Computed values

crystal & space group & case & functional & result \\
\hline
4H-BaRhO3 & P63/mmc & (10-10) surface, ending in half a plane of Ba2O2 over 2 O & r2SCAN & surface energy γ 0.93 J/m^2 \\
orthorhombic Ni2GeSi & Pmn21, orthorhombic & neutral nickel monovacancy, site 2a at 0 0.23 0, Ni-rich & r2SCAN & formation energy E_f 1.66 eV \\